Computed values

Q: What does HSE12 give for ordered NbNiGe₀.₅Si₀.₅ (010) (Pmc2₁) (21.3 Å slab)?
A: The electronic DOS in a window of about ±0.2 eV centered on the Fermi energy is 0.404 states/eV per atom.

Task: estimate the HSE06 result for Heusler NbCo₂Ga (110) (8.3 Å slab).
Answer: electronic DOS in a window of about ±0.2 eV centered on the Fermi energy 0.371 states/eV per atom, near-E_F spin polarization 19.91 % and highest spin moment of any atom 1.642 Bohr magnetons